* In4BaAs2 (space group C2/m, no. 12): r²SCAN density 6.189 g/cm³, mean distance to the nearest neighbour 2.875 Å, lattice constant a 11.85 Å, lattice constant b 4.036 Å, lattice constant c 9.216 Å, β of the conventional cell 114.6 °
* ZnMgCo4Sc2 (space group Amm2, no. 38): GGA-PBEsol energy of formation -0.12 eV/atom